Computed values

- MgSnSi2O6 (R3), sheet, 3 layers: HSE06+D3 (remark: doubtful) hole effective mass (harmonic mean over directions) 7.356 mₑ
- MgLaAg2 (P63/mmc): DFT-PBEsol second-order elastic constant C33 98.37 GPa, second-order elastic constant C44 25.51 GPa, Poisson's ratio from the Hill-averaged bulk and shear moduli 0.337, polycrystalline longitudinal sound velocity 3.759 km/s, transverse elastic wave velocity in the polycrystal 1.865 km/s, Debye temperature derived from elastic moduli 218.6 K
- Y4ScAu5(110) surface (P4/mmm), thickness t = 4.9 Å: SevenNet-l3i5 (machine-learned potential) γ_surf 0.7 J/m²
- Sr8ZnAg (Cmmm): DFT-PBEsol V/N 42 Å3/atom
- Sr5Cu3 (Fmmm), neutral Sr vacancy (4-fold site), 32-atom cell, Cu-rich: DFT-r2SCAN ΔE_f 0.4 eV
- Ti3W3Al2 (R32): r2SCAN+SOC DOS near E_F (about ±0.2 eV) 1.017 states/eV per atom
- NbIr4Al5(110) surface (P4/mmm), thickness t = 4.2 Å: r2SCAN+SOC DOS near E_F (about ±0.2 eV) 0.561 states/eV per atom
- Zr5Ga3, (101)-oriented film, thickness ~7 Å, Al replacing the outermost Ga atoms: DFT-PBEsol computed VBM–CBM gap 0.0 eV
- Rb2KCoH6(110) surface (Fm-3m), thickness t = 5.9 Å: r2SCAN+rVV10 (remark: doubtful: it includes the strain energy of another functional's geometry) γ_surf 0.5 J/m²
- Sr2YTaO6(010) surface (P2_1/c), thickness t = 11.7 Å: DFT-HSE06 γ_surf 1.2 J/m²
- TiMoSeTe3 (C2/m): DFT (LDA) (remark: doubtful: it includes the strain energy of another functional's geometry) ΔE_f -0.5 eV per atom
- RbBrF2 (R-3m), (11-20) surface, 4.6 Å film: DFT-HSE06 electron affinity 2.3 eV